Calculated properties

## Al3FeRh2 (P4/mmm)
PBEsol results
remark: doubtful: the average over energy may be far from the value at the Fermi level itself, and can even change the other way
density of electronic states g(E) within roughly 0.2 eV on either side of the Fermi level: 0.561 states/eV per atom

## Ru3Mo4 (I4/mmm)
optPBE-vdW results
density of electronic states g(E) within roughly 0.2 eV on either side of the Fermi level: 1.323 states/eV per atom

## CaCrRh2 (P4/mmm)
LDA results
density of electronic states g(E) within roughly 0.2 eV on either side of the Fermi level: 0.924 states/eV per atom
mean Fermi speed: 2.867 10⁵ m/s
spin polarization near the Fermi level: 9.88 %
maximum local spin moment: 1.422 μ_B
MAE per atom (> 0 for easy axis): 0.017 meV per atom
magnetocrystalline anisotropy energy per unit volume (positive values favor an easy axis): 0.176 MJ/m³

## Au5In (R32)
HSE06 results
density of electronic states g(E) within roughly 0.2 eV on either side of the Fermi level: 0.270 states/eV per atom

## Ni3Se (Cmcm)
r²SCAN results
remark: doubtful: it relaxed to a cell whose proportions differ from the given one's by over 8%
density of electronic states g(E) within roughly 0.2 eV on either side of the Fermi level: 0.965 states/eV per atom

## FeGeO2 (P4/nmm)
rev-vdW-DF2 results
remark: not the ground state
density of electronic states g(E) within roughly 0.2 eV on either side of the Fermi level: 0.551 states/eV per atom
spin polarization near the Fermi level: -61.95 %
maximum local spin moment: 3.048 μ_B

## Au2Ca (P6/mmm)
HSE06 results
density of electronic states g(E) within roughly 0.2 eV on either side of the Fermi level: 0.266 states/eV per atom

## FeSi (Pm-3m)
r²SCAN results
density of electronic states g(E) within roughly 0.2 eV on either side of the Fermi level: 0.326 states/eV per atom
mean Fermi speed: 1.711 10⁵ m/s

## Cd3In (Pm-3m), +2.4% (001) biaxial strain
PBEsol results
density of electronic states g(E) within roughly 0.2 eV on either side of the Fermi level: 0.356 states/eV per atom
mean Fermi speed: 13.55 10⁵ m/s
average in-plane normal stress (+ tensile, − compressive): 1.975 GPa

## Mo2S4Se2V (P3m1)
rev-vdW-DF2 results
density of electronic states g(E) within roughly 0.2 eV on either side of the Fermi level: 0.200 states/eV per atom
spin polarization near the Fermi level: 7.35 %
maximum local spin moment: 0.727 μ_B

## N4TaZr4 (I4/m)
PBEsol results
density of electronic states g(E) within roughly 0.2 eV on either side of the Fermi level: 0.311 states/eV per atom

## Al3Ir2RuSc3 (P-62m), under uniaxial strain of -3.6% in the [0001] direction
PBEsol results
density of electronic states g(E) within roughly 0.2 eV on either side of the Fermi level: 0.774 states/eV per atom
E(ε) − E(0): 8.323 meV per atom
σ_uniaxial (tensile > 0): -4.835 GPa

## Al6Ta (C2/m)
PBEsol results
density of electronic states g(E) within roughly 0.2 eV on either side of the Fermi level: 0.475 states/eV per atom
Voigt–Reuss–Hill shear modulus: 43.47 GPa
Young's modulus (Voigt–Reuss–Hill average): 114.2 GPa
Poisson's ratio (Voigt–Reuss–Hill average): 0.314
longitudinal sound velocity v_l (polycrystalline): 5.674 km/s
aggregate shear-wave velocity V_S: 2.956 km/s

## NTa3Zn (Cmcm), pressure: 6 GPa
LDA results
density of electronic states g(E) within roughly 0.2 eV on either side of the Fermi level: 0.383 states/eV per atom

## CuMg2Zr (I4/mmm)
r²SCAN+rVV10 results
density of electronic states g(E) within roughly 0.2 eV on either side of the Fermi level: 0.450 states/eV per atom

## Cd2Hg3S3Se2 (R-3m)
mTASK results
density of electronic states g(E) within roughly 0.2 eV on either side of the Fermi level: 0.289 states/eV per atom